{"compound": "isolated neutral Sr–Os atom pair", "system": "energies in the center-of-mass system, classical scattering by the repulsive branch of the lowest state identified", "method": "scalar-relativistic PBE0", "remark": "not checked against measurements", "momentum-transfer cross section (at 100 eV) [Å²]": 4.87, "momentum-transfer cross section (at 300 eV) [Å²]": 3.24, "momentum-transfer cross section (at 1000 eV) [Å²]": 1.88, "momentum-transfer cross section (at 3000 eV) [Å²]": 1.04}
{"compound": "an isolated pair of neutral Pt and Pb atoms", "system": "lowest electronic state found, classical scattering by the repulsive part of the potential, by centre-of-mass energy", "method": "scalar-relativistic LDA", "remark": "not checked against measurements", "momentum-transfer cross section (at 100 eV) [Å²]": 6.03, "momentum-transfer cross section (at 300 eV) [Å²]": 4.06, "momentum-transfer cross section (at 1000 eV) [Å²]": 2.40, "momentum-transfer cross section (at 3000 eV) [Å²]": 1.39}
{"compound": "isolated neutral Mg–Au atom pair", "system": "energies in the center-of-mass system, classical scattering by the repulsive branch of the lowest state identified", "method": "scalar-relativistic CCSD(T)", "remark": "not checked against measurements", "momentum-transfer cross section (at 100 eV) [Å²]": 3.97, "momentum-transfer cross section (at 300 eV) [Å²]": 2.40}
{"compound": "isolated neutral Mo–Ir atom pair", "system": "energies in the center-of-mass system, classical scattering by the repulsive branch of the lowest state identified", "method": "scalar-relativistic CCSD(T)", "remark": "not checked against measurements", "momentum-transfer cross section (at 100 eV) [Å²]": 4.81, "momentum-transfer cross section (at 300 eV) [Å²]": 3.29, "momentum-transfer cross section (at 1000 eV) [Å²]": 1.97, "momentum-transfer cross section (at 3000 eV) [Å²]": 1.11}
{"compound": "isolated neutral Ar–V atom pair", "system": "energies in the center-of-mass system, classical scattering by the repulsive branch of the lowest state identified", "method": "scalar-relativistic r2SCAN", "remark": "not checked against measurements", "momentum-transfer cross section (at 100 eV) [Å²]": 3.37, "momentum-transfer cross section (at 300 eV) [Å²]": 1.92, "momentum-transfer cross section (at 1000 eV) [Å²]": 0.942, "momentum-transfer cross section (at 3000 eV) [Å²]": 0.429}
{"compound": "an isolated pair of neutral Cl and Ar atoms", "system": "lowest electronic state found, classical scattering by the repulsive part of the potential, by centre-of-mass energy", "method": "scalar-relativistic MP2", "remark": "not checked against measurements", "momentum-transfer cross section (at 100 eV) [Å²]": 3.44, "momentum-transfer cross section (at 300 eV) [Å²]": 1.99, "momentum-transfer cross section (at 1000 eV) [Å²]": 0.860}
{"compound": "isolated neutral Rb–Ir atom pair", "system": "energies in the center-of-mass system, classical scattering by the repulsive branch of the lowest state identified", "method": "scalar-relativistic CCSD(T)", "remark": "not checked against measurements", "momentum-transfer cross section (at 100 eV) [Å²]": 4.94, "momentum-transfer cross section (at 300 eV) [Å²]": 3.27, "momentum-transfer cross section (at 1000 eV) [Å²]": 1.89, "momentum-transfer cross section (at 3000 eV) [Å²]": 1.04}
{"compound": "isolated neutral B–Xe atom pair", "system": "energies in the center-of-mass system, classical scattering by the repulsive branch of the lowest state identified", "method": "scalar-relativistic MP2", "remark": "not checked against measurements; less sure, as one determinant describes the pair poorly", "momentum-transfer cross section (at 300 eV) [Å²]": 1.64, "momentum-transfer cross section (at 1000 eV) [Å²]": 0.737, "momentum-transfer cross section (at 3000 eV) [Å²]": 0.306}
{"compound": "isolated neutral La–Au atom pair", "system": "energies in the center-of-mass system, classical scattering by the repulsive branch of the lowest state identified", "method": "scalar-relativistic LDA", "remark": "not checked against measurements", "momentum-transfer cross section (at 100 eV) [Å²]": 5.60, "momentum-transfer cross section (at 300 eV) [Å²]": 3.79, "momentum-transfer cross section (at 1000 eV) [Å²]": 2.27, "momentum-transfer cross section (at 3000 eV) [Å²]": 1.29}
{"compound": "isolated neutral B–La atom pair", "system": "energies in the center-of-mass system, classical scattering by the repulsive branch of the lowest state identified", "method": "scalar-relativistic CCSD(T)", "remark": "not checked against measurements; less sure, as one determinant describes the pair poorly", "momentum-transfer cross section (at 1000 eV) [Å²]": 0.729, "momentum-transfer cross section (at 3000 eV) [Å²]": 0.310}
{"compound": "isolated neutral K–Tl atom pair", "system": "energies in the center-of-mass system, classical scattering by the repulsive branch of the lowest state identified", "method": "scalar-relativistic PBE0", "remark": "not checked against measurements", "momentum-transfer cross section (at 100 eV) [Å²]": 4.84, "momentum-transfer cross section (at 300 eV) [Å²]": 2.91, "momentum-transfer cross section (at 1000 eV) [Å²]": 1.57, "momentum-transfer cross section (at 3000 eV) [Å²]": 0.813}
{"compound": "isolated neutral P–Kr atom pair", "system": "energies in the center-of-mass system, classical scattering by the repulsive branch of the lowest state identified", "method": "scalar-relativistic MP2", "remark": "not checked against measurements", "momentum-transfer cross section (at 100 eV) [Å²]": 3.98, "momentum-transfer cross section (at 300 eV) [Å²]": 2.25, "momentum-transfer cross section (at 1000 eV) [Å²]": 1.08, "momentum-transfer cross section (at 3000 eV) [Å²]": 0.503}